DFT results

GaMoRh$_6$ (P4/mmm, No. 123) / SevenNet-0 (machine-learned potential) / formation enthalpy -0.32 eV/atom
ordered Fe$_2$CoSn$_{0.25}$Ge$_{0.75}$ (P-43m, No. 215) / DFT-PBEsol / formation enthalpy -0.14 eV/atom
AgBaBr$_6$ (R-3m, No. 166) / DFT-r2SCAN / formation enthalpy -1.11 eV/atom
C$_2$Mn$_4$PtV (Immm, No. 71) / DFT-PBEsol / formation enthalpy -0.27 eV/atom
Co$_5$Hf (F-43m, No. 216) / PET-OMat-S (machine-learned potential) / formation enthalpy -0.15 eV/atom
Hf2Ti3N5 (I4/mmm) / DFT-PBEsol / formation enthalpy -1.93 eV/atom
CaGePdSi$_2$ (I4mm, No. 107) / SevenNet-0 (machine-learned potential) / formation enthalpy -0.48 eV/atom
W2SnSe4Te2 (P3m1) / mBEEF (remark: doubtful: it includes the strain energy of another functional's geometry) / formation enthalpy -0.22 eV/atom
AlBr$_6$Ca (Fm-3m, No. 225) / r²SCAN-L / formation enthalpy -1.33 eV/atom
Bi$_2$CdRb$_2$Sr (P-4m2, No. 115) / vdW-DF3-opt2 / formation enthalpy -0.58 eV/atom
CoPt3Fe12 (P4/mmm) / DFT-r2SCAN (remark: doubtful: it includes the strain energy of another functional's geometry) / formation enthalpy -0.16 eV/atom
Co$_2$CuPt (P4mm, No. 99) / DFT (LDA) / formation enthalpy 0.03 eV/atom
CoIn$_3$Mg (Pm-3m, No. 221) / PET-OMat-S (machine-learned potential) / formation enthalpy 0.08 eV/atom
MgScRhPt (F-43m) / RPA@r²SCAN / formation enthalpy -0.97 eV/atom
Al$_4$CoCu$_2$ (P4/mmm, No. 123) / DFT (LDA) / formation enthalpy -0.33 eV/atom
Cs2LiBiI6 (Fm-3m) / DFT-HSE06 / formation enthalpy -1.23 eV/atom
tetragonal RhU2C2 (No. 139) / DFT-r2SCAN (remark: doubtful) / formation enthalpy -0.47 eV/atom
1T-PtSe2 (P-3m1) / BLYP (remark: doubtful: it includes the strain energy of another functional's geometry) / formation enthalpy -0.23 eV/atom
Ba$_2$Cl$_6$Sr (P-62m, No. 189) / DFT-r2SCAN / formation enthalpy -2.90 eV/atom
Ag$_2$Au (Immm, No. 71) / PET-OMat-S (machine-learned potential) / formation enthalpy -0.06 eV/atom
Ga$_4$SiSr$_2$Zn$_3$ (P-4m2, No. 115) / DFT-PBEsol / formation enthalpy -0.36 eV/atom
Cu$_6$NbTe$_8$V (P-4m2, No. 115) / DFT-PBEsol / formation enthalpy -0.24 eV/atom
Y4STe5 (C2/m) / DFT-HSE06 / formation enthalpy -1.69 eV/atom
AuCaCuLa (F-43m, No. 216) / RPA@r²SCAN (remark: doubtful: it includes the strain energy of another functional's geometry) / formation enthalpy -0.42 eV/atom
Ti6Co5Cu (Immm) / MACE-MPA-0 (machine-learned potential) / formation enthalpy -0.33 eV/atom
Au$_3$Nb$_4$ (P6/mmm, No. 191) / RPA@r²SCAN / formation enthalpy 0.05 eV/atom
C$_3$GaGe$_2$NSi (Pm, No. 6) / RPA@r²SCAN / formation enthalpy -0.07 eV/atom
CoGeNi$_3$Pb (P3m1, No. 156) / DFT (LDA) (remark: doubtful: it includes the strain energy of another functional's geometry) / formation enthalpy 0.01 eV/atom
ordered Hf$_{0.5}$Zr$_{0.5}$IrCoIn (P-4m2, No. 115) / DFT-HSE06 / formation enthalpy -0.72 eV/atom
As$_2$BrClH$_4$Hg$_2$ (Pmm2, No. 25) / MACE-MPA-0+D3(BJ) (machine-learned potential) / formation enthalpy -0.17 eV/atom
Au$_3$Ti$_4$ (I4/mmm, No. 139) / DFT-PBEsol / formation enthalpy -0.41 eV/atom
palladium silicide (Fm-3m, No. 225) / optB86b-vdW / formation enthalpy -0.58 eV/atom; vs lab value: Pd2Si (P-62m): formation enthalpy = -240.2 kJ/mol